low-density amorphous InGaZnO4 (5.24 g/cm³), O atom (neighbours Ga at 1.83 Å (which has 4 O), Ga at 1.88 Å (3 O), In at 2.09 Å (5 O); 3.16 Å from the defect) at an O vacancy (charge +1; the missing O was bonded to 2 Ga and 2 Zn; nearest metals Ga at 1.7 Å, Zn at 2.1 Å, Zn at 2.3 Å, Ga at 2.6 Å and Zn at 3.5 Å) / HSE06 on r²SCAN geometries (remark: not checked against measurements; a learned potential made the glass; the structure isn't a minimum in HSE06; this form is never the stable one in HSE06) / Fermi contact coupling A_iso of ¹⁷O -38.0 MHz / oxygen-17 principal hyperfine parameter A of smallest magnitude -29.6 MHz / principal ¹⁷O HFCC (middle in magnitude) -30.0 MHz / principal ¹⁷O hyperfine coupling constant of largest magnitude -54.4 MHz